Computed values

| Compound | Case | Functional | Remark | Molecular adsorption energy (negative if bound) [eV] |
|---|---|---|---|---|
| a-SiO<sub>2</sub> (4.1 OH/nm²) after the reaction O-H* + Mo(NtBu)2(NMe2)2 → O-Mo(NtBu)2(NMe2)* + HNMe2 | H2 adsorbed, A = 1.45 nm² per cell | ωB97M-V//r2SCAN+rVV10 | not checked against measurements; one patch of a glass that a learned potential made; the slab has a lower form | -0.08 |
| clean (0001) facet of Ru | H2 adsorbed on a full inhibitor layer of 3-hexyne (bound by hexyne → C6H9* + ½ H2; 3.2 per nm²), A = 1.57 nm² per cell | r2SCAN+rVV10 | this method missed its lab check on layers' densities and losses | -0.06 |